Relaxed structures from a DFT study of the etch step *GaF + *NH + HCl(g) → *GaF-Cl + *NH-H (HCl splitting its H-Cl bond over GaF and NH) on GaN(10-10), with one F on each top Ga and one H on each top N

They can include metastable forms, forms that only their symmetry keeps from distorting, and reference structures, such as a clean host or a free molecule. Many lattices were held, and may come from another functional. Learned potentials proposed many of the starting structures, and made any amorphous part.

A slab (1 Cl, 12 F, 48 Ga, 13 H and 48 N atoms), relaxed in r2SCAN+rVV10 with the first 60 atoms held:
122
Lattice="10.8451 0 0 -4.9375 9.0948 0 0 0 27.5" pbc="T T F"
F 1.775 0.061 6
F 4.566 1.577 6
F 7.358 3.093 6
F -0.695 4.609 6
F 2.098 6.124 6
F 4.889 7.641 6
H 8.356 1.256 6.646
H 0.303 2.772 6.646
H 3.095 4.287 6.646
H 5.887 5.803 6.646
H -2.166 7.319 6.646
H 0.626 8.835 6.646
Ga 1.409 0.735 7.594
N 8.537 0.923 7.599
Ga 4.201 2.25 7.594
N 0.484 2.439 7.599
Ga 6.993 3.766 7.594
N 3.276 3.954 7.599
Ga -1.06 5.282 7.594
N 6.068 5.47 7.599
Ga 1.732 6.798 7.594
N -1.985 6.986 7.599
Ga 4.524 8.314 7.594
N 0.807 8.502 7.599
Ga 6.811 0.772 8.478
N 3.098 0.953 8.52
Ga -1.242 2.288 8.478
N 5.89 2.469 8.52
Ga 1.55 3.803 8.478
N -2.163 3.984 8.52
Ga 4.343 5.319 8.478
N 0.629 5.5 8.52
Ga -3.711 6.835 8.478
N 3.421 7.016 8.52
Ga -0.918 8.351 8.478
N -4.632 8.532 8.52
Ga 0 0 10.345
N 7.122 0.199 10.312
Ga 2.792 1.516 10.345
N -0.931 1.714 10.311
Ga 5.585 3.031 10.345
N 1.862 3.23 10.311
Ga -2.469 4.547 10.345
N 4.654 4.746 10.312
Ga 0.324 6.063 10.345
N -3.399 6.262 10.312
Ga 3.116 7.579 10.345
N -0.607 7.778 10.311
Ga 5.423 0 11.237
Ga 8.214 1.516 11.238
Ga 0.162 3.032 11.237
Ga 2.954 4.548 11.237
Ga 5.746 6.063 11.238
Ga -2.307 7.579 11.237
N 1.7 0.198 11.264
N 4.492 1.714 11.264
N 7.284 3.23 11.265
N -0.769 4.745 11.264
N 2.024 6.261 11.264
N 4.816 7.777 11.264
Ga 1.396 0.758 13.101
N 8.52 0.957 13.074
Ga 4.189 2.274 13.101
N 0.465 2.471 13.072
Ga 6.98 3.79 13.101
N 3.259 3.987 13.072
Ga -1.072 5.305 13.1
N 6.049 5.504 13.074
Ga 1.72 6.821 13.1
N -2.004 7.019 13.072
Ga 4.511 8.337 13.1
N 0.791 8.535 13.072
Ga 6.819 0.76 13.995
N 3.096 0.956 14.029
Ga -1.234 2.276 13.996
N 5.888 2.474 14.032
Ga 1.56 3.787 13.993
N -2.165 3.989 14.031
Ga 4.35 5.304 13.996
N 0.628 5.502 14.027
Ga -3.705 6.824 13.994
N 3.42 7.019 14.03
Ga -0.911 8.337 13.992
N 6.209 8.537 14.031
N 7.126 0.2 15.823
N -0.925 1.715 15.827
N 1.867 3.224 15.821
N 4.651 4.743 15.828
N 7.444 6.259 15.821
N -0.606 7.777 15.819
Ga 10.836 0.014 15.869
Ga 2.788 1.523 15.868
Ga 5.579 3.048 15.87
Ga -2.477 4.564 15.866
Ga 0.314 6.082 15.861
Ga 3.108 7.598 15.865
N 1.714 0.161 16.74
N 4.517 1.683 16.742
Ga 0.175 3.018 16.743
Ga 2.959 4.532 16.748
N -0.751 4.719 16.743
N 2.038 6.235 16.742
Ga -2.294 7.557 16.749
Ga 8.228 1.497 16.752
N 7.304 3.2 16.752
Ga 5.758 6.044 16.752
N 4.831 7.746 16.752
Ga 0.498 9.072 16.753
H 1.577 0.47 17.711
H 4.33 1.966 17.712
H 7.12 3.539 17.704
H -0.933 5.057 17.696
H 1.854 6.572 17.695
H 4.647 8.085 17.704
F 8.62 0.818 18.349
F 6.114 5.343 18.348
F -1.922 6.847 18.338
F 0.885 8.373 18.342
F 0.551 2.417 18.381
F 3.245 3.889 18.386
H 2.413 2.116 19.512
Cl 3.058 1.02 19.737
